Calculated properties

willemite-II N4Si3 (space group I-43d, No. 220)
functional: PBE
remark: doubtful: it includes the strain energy of another functional's geometry
energy relative to the P63/m structure: 99.73 meV/atom